Simulation summary

Calculations on RuTa4S8 in P63/mmc with r2SCAN yield a formation energy of -1.18 eV per atom. With r²SCAN+rVV10, we obtain for AuKSe2 in No. 127 (at T = 600 K) a median speed (heat carriers along the best direction) of 2.0 km/s and a median lifetime (heat carriers along the best direction) of 4.1 ps. Calculations on Magnéli phase O17Ti9 with r²SCAN+U yield a formation energy of -3.27 eV per atom. Calculations on PaS4Y in No. 12 (at T = 300 K) with r²SCAN+rVV10 yield a lattice thermal conductivity of 8.2 W/(m K), an isotopically pure lattice thermal conductivity of 8.3 W/(m K), a lattice thermal conductivity in 100 nm grains of 4.5 W/(m K), a lattice thermal diffusivity of 5.8 mm²/s, an isochoric heat capacity of 1.41 MJ/(m³ K) and a heat capacity weighted anharmonic linewidth percent of frequency of 1.2. Calculations on electrons in O8SnW2 in No. 13 with r²SCAN + SOC yield a highest power factor over relaxation time (with a coefficient of at least 100 microvolt per K, 300 K) of 4.2 ×10¹⁰ W/(m K² s). Calculations on Pt2Si in P-62m with r2SCAN yield a bulk modulus of 215 GPa. Calculations on holes in B2Rh6Sn5 in No. 189 with r²SCAN + SOC (remark: The undoped crystal's own electrons and holes change the coefficient by 10 μV/K or more up to 10²¹ per cm³ at 300 K, up to 10²¹ at 600 K and up to 10²¹ at 900 K, and the second set's often at heavier doping and lower temperature too. Those values hang on the overlap, and on giving electrons and holes the same relaxation time. r2SCAN can close a real gap. HSE06 gives these bands no gap) yield a highest power factor over relaxation time (300 K) of 1.1 ×10¹⁰ W/(m K² s), a highest power factor over relaxation time (600 K) of 1.1 ×10¹⁰ W/(m K² s) and a highest power factor over relaxation time (900 K) of 0.46 ×10¹⁰ W/(m K² s). With r2SCAN, we obtain for F6LiSb in No. 148 (at T = 300 K) a cubic forces at classical thermal displacements percent of harmonic of 17, a four phonon percent of heat carrying phonons scattering of 15 and a tunnelling percent of conductivity of 17.